First-principles data

r2SCAN gives Ga2Al3As4Sb [Imm2] a volume of 24.0 Å³/atom. PET-OMAD-S (machine-learned potential) predicts that monoclinic AlGaIn2NP3 [Cm, No. 8] has a volume of 20.2 Å³/atom. r2SCAN predicts that LaYCu4Si4 [Cmmm] has a volume of 16.3 Å³/atom. r2SCAN predicts that monoclinic Pd6Pt2AsP [Cm, No. 8] has a volume of 15.6 Å³/atom.